DFT results

The band of the bend of OH bonded to Si (mixed with the motion of the slab's own bonds; Si-O stretch of OH bonded to Si; 2 modes per cell) at the reacting site before the step O-HfCl3* + H2O2 → O-HfCl2(OOH)* + HCl (earlier: HfCl4 binds at O-H and loses Cl as HCl) on α-cristobalite SiO2(101) with 4.9 single silanols per nm² (1.6 nm² cell) was studied in r2SCAN+rVV10 (remark: not checked against measurements; less sure, as it couples to atoms that were held), where its infrared intensity (per cell, field normal to the surface) equals 140 km/mol.